First-principles data

When IOF3 in P212121 is calculated with r2SCAN+rVV10, the CBM effective mass is 1.10 m0.
We ran r²SCAN on La10Sn3P3 in P-62m and found that its calculated energy band gap is 0.00 eV.
When Sc2Te3 in R-3m is calculated with r2SCAN+rVV10, the average QTAIM charge of Sc is 1.67 e and the average QTAIM charge of Te is -1.11 e.
When MgCoRh2N in P4/mmm is calculated with r²SCAN, the shortest Co–N bond length is 1.86 angstrom, the shortest Rh–N bond length is 2.04 angstrom and the shortest Mg–Rh bond length is 2.76 angstrom.
We ran r²SCAN on NiRuSn4 in I4/mcm and found that its unscreened Drude ħω_p is 3.99 eV, its unscreened plasma energy (minimum over polarisation directions) is 3.37 eV, its lowest plasmon frequency is 15.33 eV, its total solar absorptance of an opaque surface is 45 %, its daylight transmittance of a 10 nm film is 23 % and its width of the hyperbolic frequency range is 0.00 eV.
When Au2Zn3Al in Cmcm is calculated with r²SCAN, the width of the hyperbolic frequency range is 0.00 eV and the average interband dielectric loss factor ε″ over the 800–2500 nm band is 35.
We ran r²SCAN on Ba2SrBiO6 in R-3 and found that its Curie temp. is 94 K, its mean-field ordering temperature is 121 K, its Weiss temperature is 121 K and its total magnon bandwidth W_mag is 521 meV.
When TiIr4Zn3 in I4/mmm is calculated with r²SCAN, the imaginary part of the interband dielectric function at 3 eV is 22 and the imaginary part of the interband dielectric function at 5 eV is 9.8.
When CaLa2Pt2 in P4/mbm is calculated with r²SCAN, the Fermi-level density of states g(EF) in the presence of SOC is 0.77 per eV per atom and the E_coh (SOC) is 5.01 eV/atom.
We ran r²SCAN on AgAuF6 in P312 and found that its density of states effective mass for electrons is 2.3 m0, its effective conduction band density of states (300 K) is 9e+19 cm⁻³, its energy offset of the second conduction band from the first is 0.17 eV, its mh* is 1.7 m0, its hole density-of-states effective mass is 6.6 m0 and its Nv at room temperature is 4.2e+20 cm⁻³.
We ran r²SCAN on TiPd2Pt9 in P4/mmm and found that its average interband dielectric loss factor ε″ over the 800–2500 nm band is 80.
We ran r²SCAN on V3Mo in Fm-3m and found that its V 3d partial density of states at the Fermi level per eV per V atom is 1.30 and its Mo 4d partial density of states at the Fermi level per eV per Mo atom is 0.57.
We ran r²SCAN on Ba2SrTi2O7 in I4/mmm and found that its hole eff. mass (ab plane) is 3.6 m0 and its effective mass of holes in the c direction is 13 m0.
We ran r2SCAN+U+rVV10 on Rb3Na3CrBr8 in C2/m and found that its E_form is -1.67 eV/atom.
We ran r2SCAN+U on Ba3Sc2PuO9 in P-3m1 and found that its Pu 5f PDOS per atom integrated over occupied states is 4.7, its occupied Pu 5f band center relative to the valence band maximum is -2.35 eV, its O 2p PDOS per atom integrated over occupied states is 4.9 and its occupied O 2p band center relative to the valence band maximum is -2.37 eV.
When HfNiPd in I4mm is calculated with r²SCAN, the electric field gradient Vzz at Hf is 3.60 ×10²¹ V/m², the η of the EFG at Hf is 0.00, the absolute value of the nuclear quadrupole coupling constant of hafnium is 293 MHz, the maximum hafnium nuclear quadrupole resonance (NQR) frequency is 62.8 MHz, the electric field gradient Vzz at Ni is -5.74 ×10²¹ V/m² and the η of the EFG at Ni is 0.00.